First-principles data

Within r²SCAN+SOC, Pb<sub>In</sub> (site 1 of 2) in Au-Cu-In compound Au<sub>12</sub>CuIn<sub>3</sub> (P4/mmm) (sublattice concentration 1/6) is found to have a density of states within about 0.4 eV of the Fermi energy of 0.323 states/eV per atom.
Hf substituting for W in VWCr2 (P4/mmm) (1 in 8) was studied in LDA (remark: doubtful: the average over energy may be far from the value at the Fermi level itself, and can even change the other way), where its density of states within about 0.4 eV of the Fermi energy equals 0.716 states/eV per atom.
Hf6InSb (Pm-3) was studied in AM05, where its density of states within about 0.4 eV of the Fermi energy equals 1.086 states/eV per atom.
Pt<sub>6</sub>Ni<sub>5</sub>P (platinum nickel phosphide) (Immm) was studied in MACE-MPA-0 (machine-learned potential) (remark: without LO-TO splitting), where its top zone-centre optical mode equals 224 cm^-1.
Within HSE06, Pt<sub>Ir</sub><sup>0</sup> (next to 10 Ir and 2 Pt) in Ir-Pt compound Ir<sub>7</sub>Pt (Fm-3m) (32-atom supercell, Pt-rich conditions) (remark: doubtful: it includes the strain energy of another functional's geometry) is found to have a defect formation energy of 0.09 eV.
Tl<sub>Al</sub> (4-fold site) in Sr-Ag-Zn-Al compound Sr<sub>2</sub>Ag<sub>4</sub>ZnAl<sub>3</sub> (P-4m2) (sublattice concentration 1/12) was studied in HSE06, where its density of states within about 0.4 eV of the Fermi energy equals 0.456 states/eV per atom.
Within MACE-MPA-0 (machine-learned potential), SrCoNiP<sub>2</sub> (strontium cobalt nickel phosphide) (I-4m2) is found to have a G<sub>VRH</sub> of 32.33 GPa, a VRH-averaged elastic modulus E of 84.18 GPa, an elastic modulus C<sub>11</sub> of 163.9 GPa, an elastic modulus C<sub>12</sub> of 39.24 GPa, an elastic modulus C<sub>13</sub> of 55.02 GPa and an elastic modulus C<sub>33</sub> of 66.84 GPa.
A (101) thin film of calcium chloride (approximately 14 Å thick, with F on the outermost Cl sites) was studied in HSE06, where its calculated E<sub>g</sub> equals 5.94 eV.
Hf<sub>4</sub>AlP (hafnium aluminum phosphide) (I422) was studied in HSE06, where its density of states within about 0.2 eV of the Fermi energy equals 0.281 states/eV per atom.
zinc(II) selenide(100) (Pmmn) (8.0 Å slab) was studied in HSE03, where its electron affinity χ equals 3.69 eV. As measured, ZnSe (F-43m) has an electron affinity of 3.9 eV.
Mg<sub>3</sub>SeTe<sub>2</sub> (Cc) was studied in WC, where its m<sub>e</sub>* equals 0.17 m₀.
Zn<sub>Pd</sub> in Rh-Pd compound Rh<sub>7</sub>Pd (Fm-3m) (sublattice concentration 1/4) was studied in PBEsol, where its substitutional energy equals -0.77 eV.
D024 Pt<sub>3</sub>Ti (P6<sub>3</sub>/mmc) was studied in optB88-vdW, where its density of states within about 0.4 eV of the Fermi energy equals 0.569 states/eV per atom.
PbSSeSn (P2<sub>1</sub>/m) was studied in HSE06, where its calculated E<sub>g</sub> equals 0.95 eV.
Nb<sub>Hf</sub> in Be-Hf compound Be<sub>2</sub>Hf (P6/mmm) (sublattice concentration 1/12) was studied in r²SCAN+SOC, where its density of states within about 0.4 eV of the Fermi energy equals 0.497 states/eV per atom.
A neutral F interstitial in K2Li2PbO4 (C2/m) (27-atom cell) was studied in r²SCAN+rVV10, where its calculated widest gap in the density of states around E<sub>F</sub> equals 1.926 eV and its calculated highest occupied to lowest unoccupied eigenvalue gap equals 1.460 eV.